Computed values

When Pt4SeS5Te2 (P1, No. 1) is calculated with HSE06+D3(BJ) (remark: doubtful: it includes the strain energy of another functional's geometry), the Pt2Se3Te–Pt2S3Te mixing energy (Cm endmembers as reference) is 2.137 meV atom⁻¹.